Calculated properties

polar orthorhombic (Pca21) HfO2 with Be on 3.12% of the cation sites and compensating vacancies on 1.56% of the O sites, (111) film at 0% biaxial strain, one quasi-random Hf31BeO63 cell, uniform polarization reversal with the polar and spacer layers swapping roles by GGA-PBEsol (remark: the same calculation in r2SCAN+rVV10 missed its lab check; another path to the same state is lower; real films switch at far lower fields) → forward intrinsic coercive field (maximum-slope estimate from the switching path) 15.6 MV/cm, intrinsic coercive field for backward switching, from the steepest slope of the energy path 15.4 MV/cm